DFT results

SnK2As2 (space group Ibam) by CHGNet 0.3.0+D3(BJ) (machine-learned potential) => volume 31.4 Å^3/atom
Ti2HfGeO8 (space group Cmmm) by PBEsol => volume 10.6 Å^3/atom